Calculated properties

## Hg₈Se₃STe₄ in #156
DFT-LDA results
calculated density: 8.128 g/cm³
mean nearest-neighbour distance: 2.644 angstrom
length of lattice vector a: 8.817 angstrom
unit-cell parameter c: 7.234 angstrom
average distance from Se to its 4 nearest neighbors: 2.671 angstrom
average distance from S to its 4 nearest neighbors: 2.574 angstrom

## Sn3SiC4 in P-43m
DFT-LDA results
calculated density: 6.374 g/cm³
mean nearest-neighbour distance: 2.007 angstrom
length of lattice vector a: 4.829 angstrom
average distance from Si to its 4 nearest neighbors: 1.919 angstrom
average distance from Sn to its 4 nearest neighbors: 2.155 angstrom

## AuCu₂AsSe₄ in #111
DFT (PBE) results
calculated density: 6.287 g/cm³
mean nearest-neighbour distance: 2.453 angstrom
length of lattice vector a: 5.767 angstrom
unit-cell parameter c: 5.676 angstrom
average distance from Se to its 4 nearest neighbors: 2.486 angstrom

## TaW₃Mo₂ intermetallic in #38
r2SCAN meta-GGA results
calculated density: 15.82 g/cm³
mean nearest-neighbour distance: 2.738 angstrom
length of lattice vector a: 3.186 angstrom
length of lattice vector b: 4.515 angstrom
unit-cell parameter c: 13.49 angstrom
average distance from W to its 8 nearest neighbors: 2.758 angstrom